Relaxed structures from a DFT study of an O vacancy near the interface of HfO2/SiO2 on Si(001) (model 2)

They can include metastable forms and reference structures, such as a clean host or a free molecule. Learned potentials proposed many of the starting structures, and made any amorphous part.

A periodic cell (H8Hf66O259Si244), relaxed in HSE06:
577
Lattice="10.8885 10.8885 0 -10.8885 10.8885 0 -0.2638 -0.329 39.0348" pbc="T T T"
O -2.944 7.969 0.212
O 7.953 7.973 0.223
O 2.713 8.046 0.299
O 2.731 18.948 0.275
O -8.221 13.456 0.377
O 2.668 13.462 0.37
Si 1.635 6.868 0.649
Si -1.871 9.152 0.577
Si 9.017 9.168 0.572
Si 1.641 17.777 0.611
Si -1.919 3.43 0.749
Si -4.07 6.875 0.68
Si 6.839 6.871 0.697
Si -9.315 12.307 0.745
Si 1.577 12.309 0.736
Si -3.536 12.488 0.65
Si 7.356 12.507 0.659
Si -1.926 14.31 0.739
Si -7.055 9.18 0.752
Si 3.828 9.164 0.752
Si -7.134 14.582 0.826
Si 3.751 14.594 0.81
Si -0.126 8.006 1.769
Si -0.119 18.904 1.754
Si -2.877 5.232 1.917
Si -5.421 13.383 1.877
Si 5.463 13.396 1.87
Si -2.865 16.113 1.925
Si -0.119 2.522 1.976
Si -8.227 10.717 2.05
Si 2.663 10.715 2.042
Si -0.12 13.408 1.966
Si 2.624 5.291 2.099
Si -5.532 8.025 2.094
Si 5.36 8.02 2.094
Si -2.799 10.74 2.055
Si 8.087 10.748 2.056
Si 2.615 16.193 2.074
Si -1.441 6.619 3.214
Si -1.428 17.511 3.207
Si 1.21 9.332 3.271
Si -6.8 12.071 3.321
Si 4.088 12.074 3.312
Si -4.198 14.791 3.332
Si 1.204 14.82 3.344
Si 6.687 14.796 3.329
Si 1.21 20.22 3.271
Si 1.204 3.926 3.36
Si 4.022 6.617 3.421
Si -4.197 9.42 3.408
Si 6.692 9.422 3.406
Si -1.371 12.023 3.393
Si 9.515 12.024 3.398
Si 4.015 17.507 3.412
Si -2.783 7.987 4.638
Si -8.226 13.445 4.643
Si 2.661 13.449 4.633
Si -2.779 18.876 4.632
Si -0.135 5.299 4.688
Si 2.597 8.002 4.668
Si -0.051 10.666 4.736
Si -2.793 13.429 4.665
Si 8.092 13.433 4.665
Si -5.525 16.125 4.739
Si 5.358 16.129 4.734
Si -0.129 16.188 4.684
Si 2.596 18.89 4.668
Si -0.052 21.553 4.737
Si -5.545 10.739 4.773
Si 5.342 10.742 4.768
Si -1.467 3.914 6.043
Si -4.148 6.63 6.023
Si 1.257 6.637 6.035
Si -9.565 12.065 6.024
Si 1.325 12.069 6.019
Si -1.463 14.804 6.039
Si -4.142 17.519 6.022
Si 1.259 17.524 6.036
Si -6.933 9.349 6.056
Si -1.446 9.325 6.059
Si 3.956 9.351 6.053
Si -4.15 12.099 6.065
Si 6.736 12.101 6.063
Si -6.904 14.786 6.072
Si 3.982 14.787 6.067
Si -1.446 20.212 6.058
Si -0.064 2.542 7.362
Si -2.815 5.276 7.406
Si 2.62 5.282 7.401
Si -5.54 7.977 7.378
Si -0.083 7.977 7.419
Si 5.35 7.978 7.374
Si -8.257 10.715 7.427
Si -2.808 10.71 7.402
Si 2.632 10.718 7.424
Si 8.079 10.711 7.4
Si -5.511 13.448 7.425
Si -0.062 13.432 7.361
Si 5.375 13.449 7.422
Si -2.811 16.164 7.405
Si 2.621 16.17 7.401
Si -0.083 18.865 7.418
Si 1.27 3.909 8.745
Si -4.177 9.332 8.739
Si 6.712 9.332 8.737
Si -1.431 12.084 8.733
Si 9.456 12.083 8.733
Si 1.271 14.797 8.745
Si -1.451 6.621 8.764
Si 3.99 6.636 8.765
Si 1.267 9.348 8.774
Si -6.871 12.07 8.752
Si 4.017 12.071 8.75
Si -4.158 14.822 8.786
Si 6.728 14.821 8.787
Si -1.45 17.509 8.764
Si 3.99 17.523 8.767
Si 1.266 20.235 8.776
Si -0.105 5.252 10.11
Si -2.815 7.98 10.114
Si 2.638 8.004 10.146
Si -5.525 10.694 10.092
Si -0.132 10.688 10.105
Si 5.363 10.694 10.091
Si -8.227 13.448 10.08
Si 2.662 13.448 10.081
Si -2.748 13.471 10.119
Si 8.139 13.47 10.119
Si -0.104 16.14 10.111
Si -5.536 16.174 10.136
Si 5.352 16.173 10.138
Si -2.815 18.869 10.112
Si 2.637 18.891 10.148
Si -0.132 21.576 10.106
Si -9.624 12.073 11.36
Si -4.125 12.059 11.379
Si 1.265 12.073 11.359
Si 6.763 12.059 11.38
Si -4.161 6.636 11.496
Si 1.23 6.621 11.453
Si -1.492 9.337 11.505
Si -6.869 9.371 11.503
Si 4.02 9.372 11.502
Si -6.875 14.785 11.48
Si 4.013 14.784 11.482
Si -4.161 17.525 11.494
Si 1.229 17.508 11.455
Si -1.492 20.225 11.505
Si -1.415 3.938 11.557
Si -1.414 14.827 11.557
Si 0.023 2.513 12.808
Si 2.603 5.27 12.784
Si -2.856 10.743 12.835
Si 8.032 10.743 12.836
Si -8.304 10.772 12.754
Si 2.585 10.772 12.754
Si -5.441 13.383 12.754
Si 0.024 13.402 12.807
Si 5.447 13.382 12.756
Si 2.603 16.159 12.786
Si -2.839 5.294 12.92
Si -0.147 7.942 12.852
Si -5.469 8.031 12.868
Si 5.421 8.032 12.866
Si -2.839 16.184 12.919
Si -0.147 18.831 12.853
Si 4.003 6.623 14.087
Si 1.261 9.359 14.082
Si -6.917 12.136 14.076
Si -1.396 12.069 14.108
Si 3.971 12.136 14.077
Si 9.491 12.069 14.109
Si 4.002 17.511 14.09
Si 1.261 20.247 14.082
Si 1.38 3.843 14.224
Si -4.155 14.7 14.227
Si 1.379 14.732 14.224
Si 6.733 14.699 14.229
Si -1.541 6.689 14.349
Si -4.225 9.479 14.31
Si 6.663 9.479 14.312
Si -1.542 17.578 14.349
Si -5.926 15.781 15.302
Si 4.962 15.78 15.304
Si -0.344 4.929 15.371
Si -8.083 8.171 15.361
Si 2.806 8.17 15.358
Si -0.237 10.536 15.427
Si -7.492 13.998 15.412
Si 3.394 13.998 15.412
Si -0.344 15.819 15.37
Si -0.237 21.424 15.427
Si -2.505 2.661 15.537
Si -6.012 10.54 15.529
Si 4.875 10.54 15.53
Si -2.504 13.551 15.534
Si -2.605 8.462 15.684
Si 8.283 8.462 15.686
O -1.46 3.86 15.893
O -7.017 9.297 15.888
O 3.871 9.296 15.888
O -1.46 14.75 15.894
O -1.355 9.467 15.996
O -1.355 20.355 15.997
O 2.082 7.471 16.635
H -10.475 11.17 16.607
H 0.414 11.17 16.606
O 2.082 18.365 16.641
H 5.268 5.244 16.718
O 0.442 5.346 16.713
H 5.268 16.13 16.72
O 0.442 16.241 16.71
O -2.832 12.787 16.935
O 8.055 12.788 16.939
O -5.83 11.287 16.975
O 5.054 11.287 16.976
O -7.091 13.593 16.98
O 3.794 13.593 16.981
O -3.32 8.325 17.17
O 7.57 8.325 17.174
Si 1.187 6.482 17.521
Si 1.187 17.373 17.523
Si -6.236 12.568 17.895
Si 4.648 12.568 17.896
O 0.022 7.36 18.207
O 0.022 18.247 18.214
Si -3.274 12.348 18.432
Si 7.61 12.348 18.435
O 2.134 5.641 18.536
O -3.307 10.711 18.496
O 7.578 10.711 18.499
O 2.134 16.527 18.535
Si -3.309 9.101 18.601
Si 7.58 9.101 18.604
O -4.8 12.949 18.586
O 6.084 12.949 18.587
O -6.98 7.421 19.076
O 3.898 7.434 19.075
O -7.291 12.374 19.137
O 3.592 12.377 19.14
O -2.002 8.596 19.424
O -6.748 9.953 19.393
O 4.152 9.962 19.399
O -2 19.49 19.428
O -2.244 2.03 19.549
O -4.567 8.547 19.492
O 6.322 8.544 19.494
O -2.236 12.918 19.542
Si -0.545 7.901 19.602
Si -0.544 18.794 19.608
Si 3.073 6.192 19.712
Si 3.073 17.074 19.712
Si -6.138 8.545 19.871
Si 4.75 8.548 19.873
Si -7.258 11.215 20.231
Si 3.632 11.22 20.236
O 4.179 5.173 20.257
O 0.567 8.782 20.302
O 4.168 16.048 20.268
O 0.57 19.673 20.306
O -0.42 3.798 20.579
O -0.926 6.598 20.556
O -0.419 14.695 20.568
O -0.926 17.493 20.566
Si -1.242 2.396 20.808
O -4.117 5.805 20.769
Si -1.237 13.29 20.801
O -4.103 16.691 20.776
O 2.022 6.577 20.913
O 2.022 17.467 20.91
O -0.16 1.149 20.994
O -8.667 10.78 20.95
O 2.224 10.777 20.953
O -0.151 12.048 20.996
Si -5.468 16.006 21.289
Si 5.414 16.003 21.294
O -6.641 8.376 21.421
O 4.247 8.375 21.422
O -6.304 11.561 21.472
O 4.585 11.572 21.476
Hf -2.631 6.715 21.684
Hf 1.951 8.517 21.727
O -3.898 10.477 21.741
O -5.315 14.458 21.676
O 5.578 14.457 21.686
Hf -2.626 17.606 21.699
Hf 1.958 19.405 21.728
Hf 0.24 5.247 21.826
O 6.989 10.482 21.754
Hf 0.247 16.134 21.822
Si -9.876 11.44 21.922
Si 1.015 11.442 21.925
O -2.107 2.443 22.186
O -2.107 13.339 22.176
O -1.79 8.651 22.253
O -1.79 19.552 22.266
Si -5.203 11.108 22.52
Si 5.679 11.11 22.528
O -4.068 7.956 22.64
O 6.818 7.958 22.637
Si -3.196 9.357 22.688
Si 7.687 9.358 22.7
O -10.205 10.028 22.702
O 0.675 10.028 22.697
O -1.696 5.454 22.791
O -5.806 5.756 22.806
O 5.081 5.756 22.8
O -1.684 16.339 22.8
O -9.236 12.486 22.924
O 1.664 12.48 22.93
O 0.571 7.37 22.982
O 0.581 18.26 22.981
O -0.009 3.735 23.084
O 2.028 5.033 23.135
O 0.003 14.611 23.066
O 2.035 15.922 23.132
O -7.961 8.191 23.527
O 2.916 8.194 23.525
O -4.826 12.379 23.463
O 6.057 12.38 23.474
Hf -5.961 7.727 23.636
Hf 4.919 7.732 23.626
Hf -5.482 14.431 23.613
Hf 5.411 14.433 23.622
O -5.505 9.978 23.673
O 5.364 9.978 23.672
Hf -1.773 3.329 23.927
Hf -1.766 14.224 23.916
Hf -0.512 8.867 24.041
Hf -0.497 19.754 24.045
Hf 1.616 3.2 24.128
O -2.784 10.037 24.096
O 8.074 10.028 24.12
Hf 1.622 14.09 24.127
O -3.686 3.99 24.283
O -7.207 13.708 24.312
O 3.688 13.714 24.325
O -3.685 14.875 24.266
Hf 1.962 6.571 24.475
Hf 1.967 17.459 24.475
O -1.927 7.729 24.993
O -1.923 18.615 24.973
O -0.131 2.418 25.213
O 3.825 6.559 25.173
Hf -4.196 11.285 25.228
Hf 6.681 11.291 25.242
O -0.121 13.31 25.206
O 3.825 17.447 25.188
O -4.736 7.52 25.291
O 6.149 7.526 25.277
O -2.613 12.753 25.26
O 8.27 12.753 25.273
O 0.662 5.237 25.378
O 0.069 10.255 25.429
O 0.656 16.123 25.358
O 0.065 21.143 25.443
O 0.659 7.834 25.619
O 0.665 18.722 25.614
O -1.785 4.491 25.914
O -5.666 15.259 25.852
O 5.23 15.271 25.87
O -1.786 15.377 25.903
O 2.045 3.327 26.145
Hf -0.906 6.347 26.141
O -5.053 12.848 26.138
O 2.051 14.236 26.146
Hf -0.909 17.235 26.124
O 5.834 12.862 26.153
Hf -1.08 0.84 26.302
Hf -1.072 11.732 26.287
Hf -3.707 3.609 26.407
Hf -3.369 8.566 26.441
Hf 7.518 8.569 26.425
O -5.162 10.039 26.444
Hf -6.96 13.626 26.412
Hf 3.93 13.646 26.426
Hf -3.709 14.492 26.387
O 5.709 10.051 26.451
O -2.664 10.495 26.546
O 8.213 10.5 26.562
Hf -5.711 6.3 26.772
Hf 5.182 6.299 26.752
Hf 0.226 3.709 27.029
Hf 0.228 14.606 27.022
O -7.785 8.793 27.243
O 3.095 8.803 27.229
Hf -9.679 9.439 27.18
Hf 1.2 9.431 27.166
O -7.546 11.847 27.247
O 3.347 11.878 27.27
O -4.033 5.239 27.543
O -1.905 7.567 27.496
O -4.036 16.127 27.514
O -1.907 18.459 27.471
O -1.155 2.329 27.691
O -1.143 13.218 27.678
O -4.6 7.778 27.838
O 6.294 7.779 27.825
O 0.065 0.065 27.902
O -0.193 5.54 27.88
O 0.076 10.956 27.883
O -0.186 16.438 27.862
Hf -6.382 10.124 28.129
Hf 4.494 10.139 28.139
O 3.838 6.213 28.235
O -3.637 13.697 28.293
O 7.244 13.698 28.317
O -7.025 14.37 28.311
O 3.88 14.401 28.333
O 3.841 17.099 28.268
O 1.108 2.715 28.535
O 0.751 8.007 28.481
O 1.117 13.624 28.535
O 0.754 18.899 28.478
O -4.411 10.124 29.078
O 6.461 10.132 29.088
O 2.321 10.038 29.205
O -8.569 10.051 29.21
Hf -8.003 12.755 29.161
Hf 2.898 12.796 29.181
Hf -0.954 7.125 29.313
Hf -8.162 7.728 29.286
Hf 2.731 7.724 29.257
Hf -0.963 18.016 29.294
O -6.27 11.731 29.415
O 4.611 11.743 29.436
Hf -0.37 12.274 29.445
Hf -0.381 1.378 29.465
Hf -3.705 4.502 29.537
Hf -3.717 15.394 29.507
O -6.419 8.621 29.644
O 4.465 8.618 29.628
O -2.267 11.664 29.647
Hf -4.277 12.174 29.567
Hf 6.607 12.169 29.582
O 8.612 11.658 29.669
O -2.013 16.342 29.745
O -1.998 5.457 29.792
Hf -4.472 8.141 29.873
Hf 6.41 8.129 29.867
Hf 4.131 4.77 29.999
O -4.94 6.04 29.998
O 5.934 6.039 29.972
Hf 4.14 15.683 30.024
O -2.332 8.427 30.088
O -2.345 19.318 30.075
O -5.234 14.097 30.227
O 5.667 14.104 30.275
O 2.687 6.025 30.474
O -9.389 12.133 30.499
O 1.504 12.145 30.49
O 2.728 16.945 30.541
O 2.899 3.254 30.786
O -0.383 10.48 30.802
O 10.491 10.486 30.833
O 2.9 14.173 30.818
O -0.122 6.443 31.032
O -0.401 13.735 31.035
O -0.153 17.323 30.991
O -0.372 2.857 31.06
O 1.851 8.223 31.112
O 1.808 19.12 31.1
Hf -9.263 10.196 31.208
Hf 1.636 10.2 31.185
Hf -2.368 10.33 31.247
Hf 8.502 10.304 31.265
O -3.018 3.805 31.379
O -3.055 14.708 31.357
O -3.892 12.016 31.499
O 6.996 11.997 31.52
Hf -1.167 4.716 31.591
Hf -1.196 15.61 31.56
O 6.762 9.146 31.686
O -4.106 9.191 31.674
Hf 1.408 2.719 32.025
Hf 1.369 13.621 32.022
O -7.518 10.38 32.089
O 3.365 10.433 32.074
O -6.026 15.643 32.085
O 4.961 15.657 32.147
Hf 1.614 6.506 32.227
Hf -4.79 13.809 32.296
Hf 6.148 13.775 32.328
Hf 1.542 17.421 32.267
O 0.863 4.591 32.498
O 0.789 15.476 32.482
O -5.529 7.452 32.635
O 5.249 7.452 32.658
O 1.119 11.648 32.913
O -9.735 11.652 32.933
O -6.227 12.526 32.854
O 4.68 12.546 32.892
Si 4.416 6.044 33.102
Si 6.12 8.726 33.139
Si -4.7 8.757 33.131
Si -6.148 6.027 33.177
O 8.814 10.338 33.234
O -2.03 10.356 33.219
O -1.846 5.386 33.299
Si -6.69 11.051 33.285
Si 4.181 11.075 33.295
O -1.87 16.309 33.25
O 3.174 17.127 33.376
O 0.568 18.485 33.614
O 0.795 7.506 33.697
O -5.553 9.982 33.748
O 5.297 9.985 33.747
O -3.473 8.435 34.147
O -4.385 14.279 34.149
O 7.347 8.433 34.174
O 6.578 14.236 34.188
O 1.609 2.635 34.415
Si 1.642 11.844 34.433
O 1.5 13.535 34.387
O 5.291 5.728 34.46
O -5.273 5.781 34.502
Si -9.194 11.832 34.451
Si -2.313 9.522 34.576
Si 8.502 9.527 34.601
O -7.706 11.261 34.575
O 3.14 11.299 34.564
Si -1.726 16.093 34.829
Si -1.629 5.154 34.868
O -0.681 3.826 35.023
O -0.804 14.744 35.045
Si 0.094 7.622 35.135
O -0.92 8.885 35.133
Si -4.63 15.517 35.135
Si 0.004 18.541 35.108
Si -4.483 4.563 35.211
O -1.007 19.804 35.215
O -0.836 6.369 35.542
Si 0.707 14.482 35.534
O -0.906 17.277 35.532
Si 0.813 3.575 35.558
O 0.741 11.302 35.645
O -3.153 16.036 35.564
O -3.001 4.997 35.693
O -10.108 11.296 35.654
O 1.638 4.916 35.804
O -2.942 10.348 35.837
O 7.874 10.386 35.843
O 1.557 15.807 35.767
O 1.29 18.436 36.131
O 1.321 7.547 36.222
O -5.414 15.169 36.506
O 5.496 15.163 36.512
Si 1.921 6.158 36.83
Si 1.891 17.057 36.758
O 0.727 2.665 36.887
O 0.672 13.571 36.866
O 3.511 17.04 36.935
Si 0.235 1.122 37.013
O 3.532 6.177 37.018
Si 0.218 12.021 37.01
O -1.362 1.057 37.097
O -1.376 11.947 37.13
Si -2.534 10.83 37.318
Si 8.343 10.854 37.31
Si 4.689 5.177 37.582
Si 4.67 16.073 37.553
O -3.769 11.521 38.137
O 7.127 11.563 38.141
O 1.129 5.841 38.22
O -1.889 9.613 38.197
O 8.979 9.634 38.193
O 1.128 16.774 38.175
O -10.033 11.344 38.338
O 0.868 11.356 38.322
H -1.804 3.482 38.398
O 5.766 6.048 38.413
O -5.162 6.076 38.395
H -1.817 14.375 38.391
O 3.972 4.088 38.509
O 3.952 14.989 38.486
H -6.691 9.446 38.579
H 4.184 9.414 38.568
